the Ca-In-Bi compound Ca2In4Bi3 in C2/m, #12 was studied in r2SCAN+rVV10, where its cell volume per atom equals 28.3 Å³/atom.

Within r²SCAN, CaLaCu4Si2 (calcium lanthanum copper silicide) in P-6m2, #187 is found to have a mean Bader basin volume V_Bader of Ca of 14.7 Å^3, a mean Bader basin volume V_Bader of La of 23.5 Å^3, a mean Bader basin volume V_Bader of Cu of 16.7 Å^3 and a mean Bader basin volume V_Bader of Si of 20.4 Å^3.

the Ti-Fe-Pd compound Ti6FePd in C2/m, #12 was studied in r²SCAN, where its shortest Ti–Fe distance equals 2.35 angstrom and its shortest Fe–Pd distance equals 2.76 angstrom.

Rh4SnSb3 (rhodium tin antimonide) in Pm, #6 was studied in r²SCAN, where its N(EF) with SOC equals 0.42 per eV per atom.

Within r²SCAN, α-Ti3SiC2 is found to have an average net Bader charge per Ti atom of 1.63 e, an average net Bader charge per Si atom of -1.05 e and an average net Bader charge per C atom of -1.92 e.

Within r²SCAN, ScPaMoO6 (scandium protactinium molybdenum oxide) in P-31c, #163 is found to have a spontaneous magnetization of 0.20 T and a spin polarization P at the Fermi energy of 100 %.

MgAg6Al5 in Cmmm was studied in r²SCAN, where its ρλ along the worst axis equals 12.4 ×10⁻¹⁶ Ω m².

Zr2Rh3Zn in P-3m1 was studied in r²SCAN, where its unscreened intraband plasma energy equals 3.61 eV, its minimum unscreened plasma energy over polarizations equals 3.53 eV, its first (lowest) plasmon energy equals 13.25 eV, its solar absorptance of an opaque sample equals 48 %, its visible light transmittance of a 10 nm film equals 31 % and its width of the hyperbolic region equals 0.00 eV.